## Bi₂Sb₄Te₉, two-dimensional (2D) nanosheet, both in-plane lattice constants changed by +1%
HSE06@PBE results
electron affinity: 4.39 eV

## ZrPtS2Se2, sheet, +4.5% uniaxial strain along a shortest lattice vector
HSE06@PBE results
remark: doubtful
electron affinity: 5.09 eV